Simulation summary

HSE06 run on Cr2PdTe6 (space group P-31m), at 8 GPa finished: theoretical energy band gap = 0.00 eV
SevenNet-l3i5+D3(BJ) (machine-learned potential) run on K2Ge2Br4ICl (space group Pm) finished: volume = 33.8 A^3/atom